Calculated properties

At the r²SCAN+rVV10 level, AgCuAl2Te4 in I-4 (at 600 K) shows a phonon thermal conductivity of 1.7 W/m-K, an isotopically pure lattice thermal conductivity of 1.7 W/m-K, a κ_ph with boundary scattering for 100 nm grains of 1.1 W/m-K, a lattice component of thermal diffusivity of 1.2 mm²/s, an isochoric heat capacity Cv of 1.43 MJ/(m³ K) and a heat-capacity-weighted anharmonic linewidth (% of frequency) of 4.7.
According to r²SCAN+rVV10, MgGa2Te4 in P-42m (at 300 kelvin) has a phonon thermal conductivity of 5.7 W/m-K, an isotopically pure lattice thermal conductivity of 5.9 W/m-K, a κ_ph with boundary scattering for 100 nm grains of 3.4 W/m-K, a lattice component of thermal diffusivity of 4.6 mm²/s, an isochoric heat capacity Cv of 1.24 MJ/(m³ K) and a heat-capacity-weighted anharmonic linewidth (% of frequency) of 0.80.